r²SCAN+rVV10 gives a 3-layer stack of H-MoTe2 in AbA BcB AbA stacking (sites lettered from the bottom, anions in capitals, in an applied vertical field D/ε0, positive upward, atoms held fixed, steps are vacuum above minus below, without the applied field's own drop) (remark: not checked against measurements) a step in electrostatic potential at an applied E-field of 2 V nm⁻¹ of 3777.8 mV.

rev-vdW-DF2 gives a 4-layer stack of MoSe2 in AbA BcB CaC AbA stacking (sites lettered from the bottom, anions in capitals, in an applied vertical field D/ε0, positive upward, atoms held fixed, steps are vacuum above minus below, without the applied field's own drop) (remark: not checked against measurements) a step in electrostatic potential at an applied E-field of 2 V nm⁻¹ of 4399.4 mV.